Calculated properties

According to DD-RSH-CAM, Sr_Y in rhombohedral YOF (R-3m, rhombohedral) (remark: this charge state isn't settled) has a nearest-neighbour Sr–O distance, charge state -1 of 2.45 angstrom and a displacement of Sr from the lattice site in charge state -1 of 0.10 angstrom.